alpha-quartz SiO2, Al–K complex (Al_Si–K_i), charge +1, spin 1/2, about C1 symmetry, nucleus: O with 2 Si at 1.61 to 1.62 Å, 2.56 Å from the atom with the most spin by DD-PBE0 on HSE06 geometries (remark: HSE06, which gave the structure, may spread the hole too far) → a_iso(¹⁷O) -13.2 MHz, A_dip(¹⁷O) (A∥ = A_iso + 2A_dip) -7.41 MHz, CQ(¹⁷O) -5.30 MHz, integrated spin magnetization in the atom's Voronoi volume 0.038 electrons
hydroxylated monoclinic HfO2(001), with 7.6 bridging OH per nm², band of the Mo-Cl stretch of Cl bonded to Mo (one mode per cell) at the reacting site after the step O-H* + MoO2Cl2 → O-MoO2Cl* + HCl, 1.1 nm² cell by rev-vdW-DF2 (remark: the product may have lower forms) → average interatomic distance in the bonds that stretch 2.371 Å